Calculated properties

[ωB97M-V/SMD//B3LYP-D4] the aqueous oxidation of the Cd-Se bond of Cd(OH)(H2O)2-SeH (a cluster model of CdSe) by Br2, 3 further explicit waters, etchant at 1 mol/L, multistep oxidation (remark: this method missed its lab check; no saddle was found, so a constrained structure stands in for it; includes the metal's uptake of water; the metal may hold too few waters): Gibbs free energy of the first transition state (Se-Br bond formation) relative to the separated reactants at 25 °C = 11.3 kJ mol⁻¹, Gibbs energy of the third activated complex (Se-Br bond forming) minus the summed Gibbs energies of the individual reactants at 25 °C = -81.2 kJ mol⁻¹